GeIr2O7 (Pnma)
functional: r2SCAN+rVV10
formation enthalpy: -1.02 eV/atom

Cs₈Rb₄TiPb₅Sn₃S₄ (P1)
functional: r2SCAN+rVV10
formation enthalpy: -0.78 eV/atom

Ga₃Bi₅ (C2/m)
functional: r2SCAN+rVV10
formation enthalpy: 0.02 eV/atom

Li₆ZnV₃O₃H₆F₂₃ (R3)
functional: HSE06
formation enthalpy: -2.52 eV/atom

La₂Mo₂Te₅ (P4/mmm)
functional: r2SCAN+rVV10
formation enthalpy: -0.92 eV/atom

TaVO₄ (I4₁md)
functional: r2SCAN+U
formation enthalpy: -2.96 eV/atom

ZrCoRh₂ (Cmcm)
functional: r2SCAN
formation enthalpy: -0.52 eV/atom

CdZn4O5 (Cmc21)
functional: r2SCAN
formation enthalpy: -1.54 eV/atom